DFT (r2SCAN) predicts that a Ga atom (bonded to 4 O; 3.73 Å from the defect) at an O vacancy holding one H (charge -1; as H on metal; the missing O was bonded to 4 Zn; nearest metals Zn at 1.4 Å, Zn at 1.6 Å, Zn at 1.8 Å, Zn at 2.2 Å and Zn at 3.6 Å) in a-Ga-Zn-O (cation ratio Ga:Zn = 1:5) (remark: not checked against measurements; a learned potential made the glass; metals trap two of the electrons, and in HSE06 such forms are almost never as stable as charge +1; without the cell's charged background, about 0.2 eV higher per unit of positive charge; with the core hole its sign may differ) has an initial-state Ga 1s core-level shift (CLS) from the mean Ga binding energy in the defect-free film of -0.10 eV and an initial-state Ga 1s core-level binding energy shift relative to the same atom in the defect-free structure of -0.09 eV. DFT (r2SCAN) predicts that a Ga atom (bonded to 4 O; 1.62 Å from the defect) at an O vacancy holding one H (charge -1; as H on metal; the missing O was bonded to 3 Ga; nearest metals Ga at 1.6 Å, In at 1.8 Å, Ga at 2.1 Å, Ga at 3.1 Å and Ga at 3.4 Å) in a-In-Ga-O (cation ratio In:Ga = 1:5) (remark: not checked against measurements; a learned potential made the glass; metals trap two of the electrons, and in HSE06 such forms are almost never as stable as charge +1; without the cell's charged background, about 0.2 eV higher per unit of positive charge; with the core hole its sign may differ) has an initial-state Ga 1s core-level shift (CLS) from the mean Ga binding energy in the defect-free film of -0.08 eV and an initial-state Ga 1s core-level binding energy shift relative to the same atom in the defect-free structure of 0.02 eV.